With r2SCAN-D4//PBE0-D3(BJ), we obtain for the gas-phase reaction SiClI3 → SiClI + I2 (remark: not checked against measurements) a reaction enthalpy at 298 K of 289.9 kJ/mol.

Calculations on the gas-phase reaction AlEt2Cl + H2O → AlEtCl(OH) + C2H6 with ωB97M-V//PBE0-D3(BJ) (remark: not checked against measurements) yield a reaction enthalpy at 298 K of -144.7 kJ/mol, a reaction Gibbs energy, ΔrG, at T = 298 K and p = 1 bar of -145 kJ/mol, a reaction Gibbs energy, ΔrG, at T = 500 K and p = 1 bar of -146 kJ/mol and a reaction Gibbs energy, ΔrG, at T = 700 K and p = 1 bar of -147 kJ/mol.

With PW6B95-D3(BJ)//ωB97X-D3(BJ), we obtain for the gas-phase oxidative addition of H2 to Ru(CH2CHCHCH2)(CO)2 to form RuH2(CH2CHCHCH2)(CO)2 (remark: the same calculation in ωB97M-V missed its lab check on transition metals' reaction enthalpies; a species has a lower, rearranged form) an enthalpy of reaction at 298 K of -20.5 kJ/mol.

With r2SCAN-D4//ωB97X-D3(BJ), we obtain for the gas-phase proton-transfer reaction GeCl4 + HI → GeCl3I + HCl an enthalpy of reaction at 298 K of -7.0 kJ/mol.

With r2SCAN-D4//ωB97X-D3(BJ) (ωB97X-V for some structures), we obtain for the gas-phase oxidative addition Ru(C6H6) + H2O → RuH(C6H6)(OH) (remark: the same calculation in ωB97M-V missed its lab check on transition metals' reaction enthalpies) an enthalpy of reaction at 298 K of -184.2 kJ/mol.

Calculations on the gas-phase reaction MoCl6 + H2O → MoCl5(OH) + HCl with ωB97M-V//PBE0-D3(BJ) (remark: not checked against measurements) yield a reaction enthalpy at 298 K of -18.0 kJ/mol, a reaction Gibbs energy, ΔrG, at T = 298 K and p = 1 bar of -24 kJ/mol, a reaction Gibbs energy, ΔrG, at T = 500 K and p = 1 bar of -29 kJ/mol and a reaction Gibbs energy, ΔrG, at T = 700 K and p = 1 bar of -34 kJ/mol.

With PBE0-D3(BJ)//ωB97X-D3(BJ), we obtain for the BCl2 + SiH3Cl abstraction channel of the gas-phase BCl3 + SiH3 reaction an enthalpy of reaction at 298 K of 43.3 kJ/mol.

Calculations on the reaction AlH(CH3)2(g) + Si2Cl6(g) → AlH(SiCl3)(CH3)(g) + SiCl3CH3(g) with CCSD(T)//ωB97X-D3(BJ) (remark: not checked against measurements) yield an enthalpy of reaction at 298 K of -31.4 kJ/mol.

With RPBE//PBE0-D3(BJ), we obtain for the gas-phase reaction Ta(CH3)3Cl2 → Ta(CH3)3Cl + Cl (remark: not checked against measurements) a reaction enthalpy at 298 K of 392.1 kJ/mol.

Calculations on the gas-phase reaction InEt2(hmds) + H2O → InEt(hmds)(OH) + C2H6 (hmds: bis(trimethylsilyl)amido) with ωB97M(2)//PBE0-D3(BJ) (remark: not checked against measurements) yield a reaction enthalpy at 298 K of -64.7 kJ/mol.

Calculations on the gas-phase reaction CF3C(O)CCOH → CF3C(O)CCO + H with ωB97M-V//PBE0-D3(BJ) (remark: not checked against measurements) yield a reaction enthalpy at 298 K of 293.5 kJ/mol.

With optB88-vdW//PBE0-D3(BJ), we obtain for the gas-phase reaction WF3 → WF2 + F (remark: spin-orbit coupling is treated only roughly; a ground state's spin is unsure) a reaction enthalpy at 298 K of 548.8 kJ/mol.

Calculations on the gas-phase reaction Co(Me-amd)2 → Co(Me-amd)(CH3) + CH3NCNCH3 (Me-amd: N,N'-dimethylacetamidinate) with r2SCAN-D4//PBE0-D3(BJ) (remark: not checked against measurements; a ground state's spin is unsure) yield a reaction enthalpy at 298 K of 226.3 kJ/mol.

Calculations on the gas-phase ligand exchange MoO2I2 + AlH3 → MoH(O)2I + AlH2I with CCSD(T)//ωB97X-D3(BJ) (remark: not checked against measurements) yield an enthalpy of reaction at 298 K of -12.4 kJ/mol.

With RPBE//PBE0-D3(BJ), we obtain for the gas-phase reaction SiF2I2 → SiF2I + I a reaction enthalpy at 298 K of 262.8 kJ/mol.

With CCSD(T)//PBE0-D3(BJ), we obtain for the gas-phase reaction WOBr → WO + Br (remark: not checked against measurements; spin-orbit coupling is treated only roughly; a ground state's spin is unsure) a reaction enthalpy at 298 K of 364.9 kJ/mol.